First-principles data

r2SCAN on HSE06 geometries predicts that Pt at an interstitial site (Pt_i) in wurtzite GaN [P63mc, hexagonal] (charge +3, spin 1/2, about C1 symmetry, nucleus: Ga with 4 N at 1.93 to 1.98 Å, 4.32 Å from the atom with the most spin) (remark: this charge is never the stable one; the isotropic part lacks core polarization; in a test radical the isotropic part was over 25% off the all-electron value) has an isotropic hyperfine parameter a(⁶⁹Ga) of 105 MHz and an axial hyperfine coupling constant b of ⁶⁹Ga (with A∥ = a + 2b) of 16.1 MHz.
HSE06 gives Ca on Ga's site next to interstitial Ga in beta-Ga2O3 [C2/m] (charge +1, spin 1/2, on the Ga site with 6 O at a mean 2.00 Å, about C1 symmetry, nucleus: Ga with 4 O at 1.86 to 1.93 Å and 1 Ga at 2.47 Å, part of the defect, 2.47 Å from the atom with the most spin) (remark: this charge is never the stable one; the isotropic part lacks core polarization) an isotropic hyperfine parameter a(⁶⁹Ga) of 1037 MHz and an axial hyperfine coupling constant b of ⁶⁹Ga (with A∥ = a + 2b) of 50.0 MHz.
DD-PBE0 on HSE06 geometries gives the vacancy-Ga pair (V_As–Ga_As) in zinc-blende GaAs [F-43m, cubic] (charge +2, spin 1/2, about Cs symmetry, nucleus: Ga with 4 As at 2.45 to 2.47 Å, 6.15 Å from the atom with the most spin, mean of 2 alike) (remark: probably depends on the cell's size; the isotropic part lacks core polarization) an isotropic hyperfine parameter a(⁶⁹Ga) of 18.1 MHz and an axial hyperfine coupling constant b of ⁶⁹Ga (with A∥ = a + 2b) of 6.22 MHz.
PBEsol on HSE06 geometries predicts that antisite Ga on the P sublattice (Ga_P) in 3C-GaP (charge -1, spin 1/2, about Cs symmetry, nucleus: Ga with 4 P at 2.36 Å, 6.01 Å from the atom with the most spin, mean of 2 alike) (remark: the isotropic part lacks core polarization) has an isotropic hyperfine parameter a(⁶⁹Ga) of 47.2 MHz and an axial hyperfine coupling constant b of ⁶⁹Ga (with A∥ = a + 2b) of 5.53 MHz.